With r2SCAN+D3(BJ), we obtain for an atomically thin sheet of Sb6Se4Te5 (C2/m, monoclinic) (1 layer) a ΔH_f of -0.13 eV atom⁻¹.
With DFT-PBEsol, we obtain for MgSc2SnO6 (P-3m1, trigonal) a ΔH_f of -2.67 eV atom⁻¹.
With r2SCAN+D3(BJ), we obtain for an atomically thin sheet of ZrTe2 (R-3m, rhombohedral) (1 layer) a ΔH_f of -0.95 eV atom⁻¹.
Calculations on Cs2TeCl4Br2 (I4/mmm, tetragonal) with DFT-PBEsol yield a ΔH_f of -1.35 eV atom⁻¹.
With DFT-PBEsol, we obtain for HfZr3Ti4Al6 (Imm2) a ΔH_f of -0.43 eV atom⁻¹.
Calculations on HfTiSnS6 (Cm, monoclinic) with PET-OMat-S+D3(BJ) (machine-learned potential) yield a ΔH_f of -1.17 eV atom⁻¹.
Calculations on ordered Ir2Si0.25Ge0.75 (Pm, monoclinic) with DFT (r2SCAN) yield a ΔH_f of -0.19 eV atom⁻¹.
With DFT-PBEsol, we obtain for Ba4SbTe2Br (I4/mmm, tetragonal) a ΔH_f of -1.69 eV atom⁻¹.
With hybrid DFT (HSE06), we obtain for RbSr2TaO5 (Immm) a ΔH_f of -2.80 eV atom⁻¹.
With DFT (LDA), we obtain for Sr2MgSn (Fm-3m) (remark: doubtful: it includes the strain energy of another functional's geometry) a ΔH_f of -0.45 eV atom⁻¹.
Calculations on AgZnPO4 (I-4) with r2SCAN+rVV10 yield a ΔH_f of -1.80 eV atom⁻¹.
Calculations on Ba3La3As2PSe3 (Cm, monoclinic) with hybrid DFT (HSE06) yield a ΔH_f of -1.96 eV atom⁻¹.
Calculations on ZnAlGaSe4 (Imma, orthorhombic) with GAM yield a ΔH_f of -0.31 eV atom⁻¹.
With hybrid DFT (HSE06), we obtain for LaRhBN (P4/nmm, tetragonal) (remark: doubtful: it includes the strain energy of another functional's geometry) a ΔH_f of -1.24 eV atom⁻¹.
Calculations on In3BN4 (P63mc) with DFT (r2SCAN) yield a ΔH_f of -0.16 eV atom⁻¹.
Calculations on Zr4SiC2 (Cmcm) with DFT (LDA) (remark: doubtful: it includes the strain energy of another functional's geometry) yield a ΔH_f of -0.87 eV atom⁻¹.